Computed values

r2SCAN meta-GGA run on Cl at the asymmetric 60° grain boundary (-9 3 4)/(-5 -1 20) in C11b MoSi2, putative ground state, 3.32 solutes/nm² (remark: not checked against measurements; the solute changed the boundary's structure; a lower structure may exist) finished: mean energy change per solute atom on segregation from its lowest-energy site in bulk MoSi2 (negative if trapped) = -8.01 eV
transition-state theory on optB88-vdW//r2SCAN+rVV10 run on SiOCH model surface of methylated a-SiO2 (2.8 Si-CH3/nm², 1.4 OH/nm²), reaction O-[C3H9Si]* + Ru(acac)3 → O-Ru(acac)2* + [C3H9Si]acac (Ru(acac)3 = tris(acetylacetonato)ruthenium) at a full inhibitor layer of (dimethylamino)trimethylsilane (bound by SiMe3(NMe2) + H* → SiC3H9* + C2H7N; 0.7 per nm²), surface cell area 1.45 nm², p = 10 Pa (remark: not checked against measurements; a higher saddle may lie on the way; crowded by its periodic images; from a constrained structure, not a true saddle; one patch of a glass that a learned potential made; the slab may have a lower form; with estimated vibrations) finished: log10 of the first-order rate constant for reaction of the adsorbed species, in s⁻¹, at 250 °C = -17.1
r2SCAN+rVV10//rev-vdW-DF2 run on loss of one H atom from adsorbed COH to the surface, forming CO* and H*, on Al-terminated CuAl2(001) (θ phase) (remark: the same calculation in rev-vdW-DF2 missed its lab check) finished: activation barrier relative to the adsorbed reactant = 1.05 eV
RPBE on r2SCAN+rVV10 geometries run on single Pd atom on freestanding monolayer 1H-WSe2 with an O_Se substitutional defect in the upper face (remark: the same calculation in r2SCAN+rVV10 missed its lab check) finished: binding energy at the global-minimum site with respect to the free atom, positive if bound = 1.19 eV, energy of the transition state for crossing the sheet, with the free atom as zero = 2.83 eV, ΔE_min (ref. adatom on pristine sheet) = -0.03 eV, saddle-point energy for permeation through the sheet, relative to an adatom on the pristine sheet = 4.00 eV
a collision-limit estimate on PBE0-D3(BJ) with Lindemann falloff run on gas-phase reaction Al(CH2CHCH2)(N(CH3)2)2 → Al(N(CH3)2)2 + CH2CHCH2 (remark: not checked against measurements) finished: log10 of an upper bound on the rate constant in s⁻¹ at 300 °C, in 100 Pa of N2 = -5.4
ωB97M-V//r2SCAN+rVV10 run on OH-terminated amorphous Al2O3 (7.2 OH nm⁻²), HfCl4 adsorbed on a full inhibitor layer of butylphosphonic acid (bound by BuPO3H2 + OH* → PC4H10O3* + H2O; 5.4 per nm²), supercell area of 1.11 nm² (remark: not checked against measurements; one patch of a glass that a learned potential made; the reference layer relaxed to a lower form; the slab has a lower form) finished: E_ads of the molecule (negative = bound) = -0.47 eV
r2SCAN+rVV10//rev-vdW-DF2 run on step MoO2Cl2* + H* → MoO2Cl* + HCl* on Mo(321) with a preadsorbed H coverage of 10.8 nm⁻², A = 1.11 nm² (remark: the same calculation in rev-vdW-DF2 missed its lab check on clean surfaces' barriers; a pose with a barely broken bond is lower; an adsorbed state may be short-lived; it may split as it lands; the layer rearranges into a higher form than its reference, and a lower one may exist; only an estimate, as no saddle converged) finished: barrier height from the separately adsorbed reactants = 2.11 eV
r2SCAN+rVV10 run on (Al, F) co-doped rutile TiO2 with 1 Al replacing Ti and 1 F replacing O in 16 formula units, lowest in energy of the arrangements tried, relaxed to σij = 0, Cm space group, indexed on the ideal rutile cell with a ≤ b (remark: this method missed its lab check; the cell is polar, so this may be a frozen ferroelectric's response; undoped rutile TiO2 comes out much too soft) finished: soft-mode frequency along the a axis = 73 cm-1, soft-mode frequency along the b axis = 73 cm-1, c-axis soft-mode frequency = 70 cm-1, fraction of the a-axis ionic permittivity due to the soft mode = 0.21, proportion of the ionic dielectric response along b arising from the soft phonon = 0.21, soft-mode fraction of the ionic dielectric tensor component ε_ion,cc = 0.39
r2SCAN meta-GGA run on β-Si3N4, interstitial oxygen atom (O(i)), energetically preferred configuration in each charge state (remark: a doubtful state; not checked against measurements) finished: (0/2-) CTL above the VBM = 1.75 eV, d(ET − EV)/dp, 0/-2 level = 4 meV/GPa, pressure coefficient of the depth of the (0/-2) charge transition level below the conduction band edge = 10 meV/GPa
HSE06 ΔSCF on r2SCAN+rVV10 geometries run on OH-terminated m-HfO2(-111) (terminal OH: 2.3 nm⁻², bridging OH: 2.3 nm⁻²), surface Hf atom (bonded to 6 O, and to S of the adsorbate; 1.8 Å below the adsorbate-free surface's top heavy atom) beside intact adsorbed BuSH, adsorption density 0.76 nm⁻² (remark: its lab check passed, but had no case like this; less sure for a transition metal in a compound) finished: XPS chemical shift of Hf 4f7/2 from the substrate component = 0.09 eV
PBEsol ΔSCF on r2SCAN geometries run on β-Ga2O3, complex of aluminum incorporated on the gallium sublattice and a gallium interstitial (Al(Ga)–Ga(i)), charge +3, on the Ga site with 4 O at 1.84 to 1.87 Å, atom: Al with 6 O at 1.79 to 2.14 Å and 1 Ga at 2.49 Å, part of the defect (remark: such values missed their lab check, which had only other elements) finished: Al 2p binding energy minus that of aluminum substituting for gallium in charge state 0 = 1.04 eV
ωB97M-V/SMD//B3LYP-D4 with 12 explicit outer waters run on aqueous ligand substitution [GeF2(OH)3]⁻ + HF → [GeF3(OH)2]⁻ + H2O (remark: not checked against measurements, and ωB97M-V/SMD's mean absolute error on binding constants is 1.8 log units) finished: decimal logarithm of the equilibrium constant K at 25 °C = 3.0, standard free energy of reaction (ΔG°_r, 25 °C) = -16.8 kJ/mol
r2SCAN+rVV10 + spin-orbit coupling run on Ti adatom defect in free-standing monolayer GaS (remark: the same atoms are lower as another defect; such values missed their lab check) finished: (0/-) CTL above the VBM = 2.73 eV, (0/-) CTL below the CBM = 0.07 eV, charge-state transition energy E(0/-1) on the absolute vacuum scale = -3.76 eV
ωB97X-D3(BJ) run on In(CH3)3 + SiCl2 → In(SiCl2CH3)(CH3)2 (insertion, gas phase) finished: reacting In-C bond length in reactant 1 = 2.15 angstrom, In-C Mayer BO (reacting bond, reactant 1) = 1.03, In partial charge in the first reactant (Hirshfeld scheme) = 0.60 e
PBE0-D3(BJ)/SMD//B3LYP-D4 with no outer waters and a literature proton hydration energy run on [Si(C6H6O7)(OH)3]⁻ = [Si(C6H5O7)(OH)3]²⁻ + H⁺ (aqueous), ligand, in any protonation state: citrate (remark: the same calculation in ωB97M-V/SMD missed its lab check; the method's mean absolute error on like measurements is 4.1 log units) finished: pKa value at 25 °C = 7.4
HSE06-D3(BJ)//r2SCAN+rVV10 run on bulk solid AlF3 in R-3c, etch reaction AlF3(s) + 3 HNMe2(g) → Al(NMe2)3(g) + 3 HF(g) (remark: only r2SCAN+rVV10 has a lab check's verdict) finished: overall energy of reaction per atom etched = 6.12 eV
rev-vdW-DF2 run on N/Ti-terminated TiN(100) with adsorbed Ti(NH)Br4 finished: net Bader charge of the adsorbate = -1.32 e, ΔΦ upon adsorption (1 adsorbate per 1.07 nm²) = 2.16 eV, highest adsorbate normal-mode frequency (harmonic approximation) = 3418 cm-1
rev-vdW-DF2 run on Si-terminated Mo3Si(110) with an adlayer of SiH, A = 1.35 nm² (remark: not checked against measurements) finished: E_f per adsorbate at 14.0 nm⁻² (average, referenced to SiH4(g) and H2(g)) = -0.24 eV
LAK with a full core hole on r2SCAN geometries run on amorphous oxide with a metal composition of In:Ga:Zn = 1:3:2, O atom (neighbours Ga at 1.83 Å (which has 4 O), Ga at 1.89 Å (4 O), Zn at 2.01 Å (4 O)), melt-quench model no. 4, without defects, 1 eV smearing, energy calibration from the experimental ZnO peak position (remark: such values missed their lab check; a learned potential made the glass) finished: O K-edge onset energy (σ = 0.25 Mb) = 532.61 eV, O K-edge absorption centroid position in the 528–548 eV window = 538.62 eV, O K-edge NEXAFS peak energy (sole peak) = 536.6 eV
PBE0-D3(BJ) run on gaseous BF3(PH3) finished: d_B-F (central atom-ligand bond) = 1.318 angstrom, d_B-P (central atom-ligand bond) = 2.893 angstrom, IAO atomic charge at the B centre = 1.00 e, net atomic charge of the central boron atom by Bader partitioning = 2.47 e
r2SCAN-D4//ωB97X-D3(BJ) run on gas-phase dissociative electron attachment e⁻ + EtOH → OEt + H⁻, parent molecule: ethanol (remark: not checked against measurements; a structure keeps a stray imaginary mode) finished: thermodynamic threshold (T = 0 K) = 3.44 eV
a collision-limit estimate on ωB97M-V//PBE0-D3(BJ) run on the gas-phase reaction SiF3(StBu) → SiF3 + StBu (remark: not checked against measurements) finished: upper bound on log10(k∞/s⁻¹) at 200 °C = -25.1, upper bound on log10(k∞/s⁻¹) at 300 °C = -17.3, upper bound on log10(k∞/s⁻¹) at 400 °C = -11.9
rev-vdW-DF2 run on the reaction SiFCH3* → SiCH3* + F* on Si-terminated MnP-type RhSi(011) (axes b < a < c) (remark: not checked against measurements) finished: reaction energy with each species adsorbed separately = 0.01 eV
r2SCAN+rVV10//rev-vdW-DF2 run on reaction Rh(CH2CHCHCH2)Cp(g) + 2 HCHO(g) → Rh(s) + 9/2 C2H2(g) + 2 CO(g) + 3 H2(g) (remark: this method missed its lab check, putting depositions too far uphill) finished: ΔE_rxn (electronic) = 10.90 eV, reaction free energy at 200 °C with each gas at 1 bar = 5.34 eV, reaction free energy at 300 °C with each gas at 1 bar = 4.36 eV, reaction free energy at 400 °C with each gas at 1 bar = 3.38 eV